r2SCAN run on Nb2Fe3Ir (space group R-3m) finished: bulk modulus = 196 GPa
r2SCAN+rVV10 run on LiTl2MgCl5 (space group Cmc21) finished: mean Bader charge (Li) = 0.90 e, mean Bader charge (Tl) = 0.75 e, mean Bader charge (Mg) = 1.74 e, mean Bader charge (Cl) = -0.83 e
r2SCAN run on Co3NiSi4 (space group R3) finished: elastic constant (C11) = 407 GPa, elastic constant (C12) = 157 GPa, elastic constant (C13) = 152 GPa, elastic constant (C33) = 408 GPa, elastic constant (C44) = 110 GPa, elastic constant (C14) = -1.9 GPa
r2SCAN run on La5Pt4Au (space group Immm) finished: plasma frequency = 4.44 eV, rms Fermi velocity = 6.52 ×10⁵ m/s, resistivity times mean free path = 16.9 ×10⁻¹⁶ Ω m², lowest plasma frequency = 4.17 eV, highest plasma frequency = 4.83 eV, resistivity times mean free path along best axis = 14.0 ×10⁻¹⁶ Ω m²
r2SCAN run on Hf4AuC3 (space group P63/mmc) finished: states at the Fermi level per eV per atom of its element (Hf 5d) = 0.57, states at the Fermi level per eV per atom of its element (Au 5d) = 0.13, states at the Fermi level per eV per atom of its element (C 2p) = 0.14
r2SCAN run on Co5RhPt2 (space group I4mm) finished: log moment slope with log volume = 0.42, hydrostatic bulk modulus = 222 GPa
r2SCAN+U+rVV10 run on GaTiI4 (space group C2/m) finished: hole density of states mass = 0.43 m_e, effective density of valence states at 300 K = 7.2e+18 per cm³, distance to the next valence band of its spin = 0.80 eV
r2SCAN run on RbThReN4 (space group P21/m) finished: quadrupole coupling size (Th) = 2328 MHz, highest NQR line (Th) = 641 MHz, field gradient Vzz (Re) = -30.7 ×10²¹ V/m², field gradient's asymmetry (Re) = 0.39, quadrupole coupling size (Re) = 1441 MHz, highest NQR line (Re) = 420 MHz
r2SCAN run on Y3TiO5(OH)3 (space group P21/m) finished: hole mass (along b) = 0.93 m_e, hole mass (at 12° from [101]) = 13 m_e, hole mass (at 16° from [10−1]) = 46 m_e
r2SCAN run on Lu2CrH6 (space group Fm-3m) finished: mean Bader basin volume (Lu) = 13.5 Å³, mean Bader basin volume (Cr) = 11.2 Å³, mean Bader basin volume (H) = 6.7 Å³
r2SCAN run on Mg2SbN (space group R-3m) finished: quadrupole coupling size (Sb) = 695 MHz, highest NQR line (Sb) = 208 MHz, field gradient Vzz (N) = 2.14 ×10²¹ V/m², field gradient's asymmetry (N) = 0.00, quadrupole coupling size (N) = 1.06 MHz, highest NQR line (N) = 0.791 MHz
r2SCAN+U shifted to the HSE06 gap run on MgMnP4O12 (space group C2/c) finished: onset of direct absorption at 1 per μm = 6.36 eV, calculated onset above band gap = 0.54 eV, onset of direct absorption at 10 per μm = 8.39 eV, direct absorption at 589 nm = 0.00 per μm, efficiency of an ideal solar cell 0.5 μm thick by direct absorption = 0.0 %
r2SCAN run on HfNi5P4 (space group Immm) finished: mean interband ε2 from 800 to 2500 nm = 28
r2SCAN+U+rVV10 run on CsZnMnCl5 (space group C2/c) finished: calculated least direct gap = 4.26 eV
r2SCAN run on HfZrPt4Al2 (space group P-6m2) finished: reflectance (450 nm) = 47 %, reflectance (550 nm) = 35 %, reflectance (633 nm) = 38 %, reflectance (650 nm) = 40 %
r2SCAN+rVV10 run on Cs2CoNbS4 (space group P-1) finished: energy above hull = 0.0 meV/atom, cohesive energy = 4.48 eV/atom, density = 3.77 g/cm³
r2SCAN run on ZrMoAl (space group Imma) finished: mean Bader charge (Zr) = 1.26 e, mean Bader charge (Mo) = -1.52 e, mean Bader charge (Al) = 0.26 e
r2SCAN run on YMg14Sb (space group Amm2) finished: volume = 23.3 Å³/atom
r2SCAN+rVV10 run on C18H20O8P2Pb (space group C2) finished: mean Bader basin volume (Pb) = 23.6 Å³, mean Bader basin volume (H) = 5.8 Å³, mean Bader basin volume (C) = 10.4 Å³, mean Bader basin volume (P) = 4.1 Å³, mean Bader basin volume (O) = 17.0 Å³
r2SCAN run on Rh2PtZn (space group I-4m2) finished: wavelength (dip in reflectance) = 530 nm, reflectance (dip in reflectance) = 64 %
r2SCAN run on ScAg8Zn2 (space group C2/m) finished: elastic constant (C11) = 157 GPa, elastic constant (C12) = 91.7 GPa, elastic constant (C13) = 59.5 GPa, elastic constant (C22) = 125 GPa, elastic constant (C23) = 96.0 GPa, elastic constant (C33) = 148 GPa
r2SCAN run on La3NiIn5 (space group P-62m) finished: interband ε2 (3 eV) = 11, interband ε2 (5 eV) = 8.0
r2SCAN+rVV10 run on Ga2BiP (space group I-42d) finished: elastic constant (C11) = 101 GPa, elastic constant (C12) = 43.4 GPa, elastic constant (C13) = 46.3 GPa, elastic constant (C33) = 97.2 GPa, elastic constant (C44) = 51.2 GPa, elastic constant (C66) = 47.7 GPa
r2SCAN run on Sc2Ga3Si2 (space group C2/m) finished: mean Bader basin volume (Sc) = 11.5 Å³, mean Bader basin volume (Ga) = 18.1 Å³, mean Bader basin volume (Si) = 20.8 Å³
r2SCAN run on LaNbRh2Bi2 (space group Pmn21) finished: distance to the next valence band = 0.10 eV
r2SCAN run on Sm2SiO4Se (space group Pbcm) finished: electron density of states mass = 2.3 m_e, effective density of conduction states at 300 K = 8.6e+19 per cm³, distance to the next conduction band = 0.04 eV, hole mass = 0.97 m_e, hole density of states mass = 7.1 m_e, effective density of valence states at 300 K = 4.8e+20 per cm³
r2SCAN+U run on CuCr2PuO8 (space group Cmmm) finished: formation energy = -2.02 eV/atom
r2SCAN run on SrPd2Si (space group Cmcm) finished: states at the Fermi level per eV per atom of its element (Sr 4d) = 0.29, states at the Fermi level per eV per atom of its element (Pd 4d) = 0.22, states at the Fermi level per eV per atom of its element (Si 3p) = 0.50
r2SCAN+rVV10 run on K2Na3LiI6 (space group C2/m) finished: energy above hull = 29 meV/atom, cohesive energy = 2.80 eV/atom, density = 3.60 g/cm³, formation energy with spin-orbit coupling = -1.485 eV/atom
r2SCAN run on Ba2MgGa4Sn3 (space group P-4m2) finished: reflectance (450 nm) = 60 %, reflectance (550 nm) = 58 %, reflectance (633 nm) = 57 %, reflectance (650 nm) = 58 %
r2SCAN run on CaNi (space group Pnma) finished: permittivity at 633 nm (ε1) = -0.76, permittivity at 633 nm (ε2) = 15
r2SCAN shifted to the HSE06 gap run on Na3VO2S2 (space group Pbca) finished: onset of direct absorption at 1 per μm = 3.42 eV, calculated onset above band gap = 0.04 eV, onset of direct absorption at 10 per μm = 3.45 eV, direct absorption at 589 nm = 0.00 per μm, efficiency of an ideal solar cell 0.5 μm thick by direct absorption = 1.6 %